Simulation summary

Calculations on Ce3Mn2Ta2O12 (space group P1) with GGA-PBE yield a formation enthalpy of -2.8 eV atom⁻¹.
With HSEsol, we obtain for LiBaYAs2 (space group I-4m2, no. 119) a formation enthalpy of -1.3 eV atom⁻¹.
Experiment gives CoF3 (rhombic) a formation enthalpy of -2.1 eV/atom. Calculations on CoF3 (space group I4/mmm) with r²SCAN+U yield a formation enthalpy of -2.1 eV atom⁻¹.
With r²SCAN, we obtain for LiZn2AlS4 (space group I-4) a formation enthalpy of -1.2 eV atom⁻¹.
When Mn3(PO4)2 (amorphous) is measured, the formation enthalpy is -737.5 kcal/mol (amorphous or colloidal precipitate). With r²SCAN+U, we obtain for Mn3(PO4)2 (space group R-3m, no. 166) a formation enthalpy of -2.3 eV atom⁻¹.
Calculations on KBaNiO3 (space group P21/m, no. 11) with r²SCAN+U yield a formation enthalpy of -1.8 eV atom⁻¹.
Calculations on C4N4Se (space group C2/c) with r²SCAN+D4 yield a formation enthalpy of 0.5 eV atom⁻¹.
Calculations on BaLaCoO4 (space group Cmmm, no. 65) with r²SCAN yield a formation enthalpy of -2.6 eV atom⁻¹.
With r²SCAN, we obtain for ZrCuSn (space group P63mc, no. 186) a formation enthalpy of -0.4 eV atom⁻¹.
With r²SCAN+U, we obtain for Ca2Ni2O5 (space group Pbam, no. 55) a formation enthalpy of -2.0 eV atom⁻¹.
With r²SCAN, we obtain for CaNiAl2H (space group Pmn21, no. 31) (spin polarization neglected) a formation enthalpy of -0.4 eV atom⁻¹.
Calculations on Mn2Ni4AlGe (space group P4/mmm, no. 123) with r²SCAN yield a formation enthalpy of -0.4 eV atom⁻¹.